Computed values

| crystal | symmetry | theory | result |
|---|---|---|---|
| Pd7Te | Fm-3m, cubic | r2SCAN | interband ε2 at 3 eV 13; interband ε2 at 5 eV 4.9 |
| YCo4Al8 | I4/mmm | r2SCAN | interband ε2 at 0.5 eV 81; interband ε2 at 0.75 eV 57; interband ε2 at 1 eV 41; interband ε2 at 1.25 eV 31; interband ε2 at 1.5 eV 20; interband ε2 at 2 eV 15 |
| RuCo4Nb | F-43m, cubic | r2SCAN | interband ε2 at 0.5 eV 146; interband ε2 at 0.75 eV 95; interband ε2 at 1 eV 65; interband ε2 at 1.25 eV 43; interband ε2 at 1.5 eV 34; interband ε2 at 2 eV 29 |
| Zn2YbSb2 | P-3m1, trigonal | r2SCAN+rVV10 | interband ε2 at 0.5 eV 13; interband ε2 at 0.75 eV 9.0; interband ε2 at 1 eV 8.5; interband ε2 at 1.25 eV 5.4; interband ε2 at 1.5 eV 4.6; interband ε2 at 2 eV 7.2 |
| Ag6YCa5 | Cmmm, orthorhombic | r2SCAN | interband ε2 at 0.5 eV 54; interband ε2 at 0.75 eV 16; interband ε2 at 1 eV 7.0; interband ε2 at 1.25 eV 4.3; interband ε2 at 1.5 eV 4.2; interband ε2 at 2 eV 9.8 |
| SnInAu4Mg2 | R-3m, rhombohedral | r2SCAN | interband ε2 at 3 eV 5.6; interband ε2 at 5 eV 3.2 |
| Ag3La4Sb8 | I-42m, tetragonal | r2SCAN+rVV10 | interband ε2 at 3 eV 15; interband ε2 at 5 eV 7.5 |
| AlSrGeF | P4/nmm, tetragonal | r2SCAN | interband ε2 at 3 eV 23; interband ε2 at 5 eV 8.9 |